formula & space group & system & theory & result \\
\hline
ordered ZrI$_{0.5}$Br$_{1.5}$ & P$\bar{6}$m2 & start: r²SCAN & G0W0@r2SCAN & minimum direct gap from r²SCAN-based G₀W₀ 1.59 eV; direct QP gap minus fundamental QP gap (G_0W_0 from r2SCAN) 0.74 eV \\
Ba4CrF10 & I4 & - & r2SCAN+U & average volume per atom 20.1 Å^3/atom \\
Co$_{3}$Ta$_{3}$B$_{2}$P & P$\bar{6}$2m & - & r²SCAN & magnetic moment 0.00 μB per atom \\
KMn3O6 & P21/c & - & r2SCAN+U & G 34.6 GPa; Young's modulus E 87 GPa \\